Calculated properties

Task: estimate the transition-state theory on rev-vdW-DF2//r2SCAN+rVV10 result for the reaction Si2Cl6 → Si(SiCl3)Cl2* + Cl* at a full inhibitor layer of aniline (bound by aniline → C6H6N* + ½ H2; 2.0 per nm²), less one molecule per cell, on pristine W(110) (in-plane cell area 1.48 nm², pressure of the gas 10 Pa) (remark: not checked against measurements; an upper limit; with estimated vibrations).
Answer: log10 of the reactive sticking probability at 400 °C 0.0